Simulation summary

DFT (r2SCAN) gives anatase HfO₂ in I4₁/amd (remark: doubtful: it includes the strain energy of another functional's geometry) an E − E_fluorite of -67.34 meV per atom.
DFT (r2SCAN) gives t-ZrO₂ (remark: doubtful: it includes the strain energy of another functional's geometry) an E − E_fluorite of -25.76 meV per atom.
DFT-LDA gives Ce1 O2 in P4₂/mnm an E − E_fluorite of 220.0 meV per atom.